MnCo$_2$Ga$_4$ (space group R-3m)
functional: r2SCAN
energy of formation: -0.23 eV/atom

ZrW2O7 (space group P-1)
functional: r²SCAN+rVV10
energy of formation: -2.69 eV/atom

CuBS$_2$ (space group R3m)
functional: r2SCAN
energy of formation: 0.24 eV/atom

RbCr$_2$OsO$_6$ (space group P6$_3$22)
functional: r²SCAN+U
energy of formation: -1.93 eV/atom

Ge$_2$TeS$_6$ (space group Cmmm)
functional: r²SCAN+rVV10
energy of formation: -0.12 eV/atom

BiGeRuO7 (space group Cc)
functional: r²SCAN+rVV10
energy of formation: -1.17 eV/atom

CsNa2YBi2 (space group P2/c)
functional: r2SCAN
energy of formation: -0.72 eV/atom

GaHf2O4 (space group Cm)
functional: r2SCAN
energy of formation: -2.94 eV/atom

YRu$_3$P$_4$ (space group P2$_1$/m)
functional: r²SCAN+rVV10
energy of formation: -0.73 eV/atom

SbAsSe$_4$ (space group P-3m1)
functional: r²SCAN+rVV10
energy of formation: -0.08 eV/atom

InWN$_3$ (space group R-3)
functional: r2SCAN
energy of formation: -0.24 eV/atom

Sr2MoO4 (space group Cmce), no spin
functional: r²SCAN+U
energy of formation: -2.64 eV/atom

Li$_3$Mg$_2$Ni$_2$RuO$_8$ (space group Fmm2)
functional: r²SCAN+U
energy of formation: -2.00 eV/atom

LiMn$_2$Al (space group Fm-3m)
functional: r2SCAN
energy of formation: -0.13 eV/atom

LaMgGaTe$_4$ (space group I-4)
functional: r²SCAN+rVV10
energy of formation: -1.04 eV/atom

LaCo$_2$Al (space group Pmmn), without spin polarization
functional: r2SCAN
energy of formation: -0.07 eV/atom

LaAlSi2 (space group P3m1)
functional: r2SCAN
energy of formation: -0.47 eV/atom

InTiWN2 (space group C2/m)
functional: r2SCAN
energy of formation: -0.92 eV/atom

In$_3$WO$_6$ (space group P-1)
functional: r²SCAN+U
energy of formation: -1.81 eV/atom

FePtGa (space group P6$_3$/mmc)
functional: r2SCAN
energy of formation: -0.39 eV/atom

HfFe$_3$Ag$_2$As$_4$ (space group R-3m)
functional: r²SCAN+rVV10
energy of formation: -0.17 eV/atom

AgFeO(SeO$_3$) (space group Pca2$_1$)
functional: r²SCAN+U+rVV10
energy of formation: -0.99 eV/atom

RuSiO$_5$ (space group P2)
functional: r²SCAN+rVV10
energy of formation: -1.79 eV/atom

PtGaAlO5 (space group P2/c)
functional: r2SCAN
energy of formation: -1.89 eV/atom

InMoO$_3$ (space group R3c)
functional: r²SCAN+U
energy of formation: -1.90 eV/atom

Sr$_3$Co$_2$O$_5$Br$_2$ (space group C2)
functional: r²SCAN+U+rVV10
energy of formation: -2.15 eV/atom

Sc$_3$MgSi (space group P2$_1$/c)
functional: r2SCAN
energy of formation: -0.39 eV/atom

Ag$_2$GeRuS$_4$ (space group P2/m), without spin polarization
functional: r²SCAN+rVV10
energy of formation: -0.34 eV/atom

Ba$_2$CuN$_2$ (space group I4/mmm)
functional: r2SCAN
energy of formation: -0.47 eV/atom

Co4RhPt3 (space group Pmm2)
functional: r2SCAN
energy of formation: -0.11 eV/atom

Cu$_3$Pd(P$_2$O$_7$)$_2$ (space group P-1)
functional: r²SCAN+rVV10
energy of formation: -1.80 eV/atom

HgBe$_3$O$_4$ (space group Pca2$_1$)
functional: r²SCAN+rVV10
energy of formation: -2.29 eV/atom